DFT results

PET-OMat-S (machine-learned potential) gives W2Ti (Fmmm, orthorhombic) a volume of 16.2 Å³ per atom.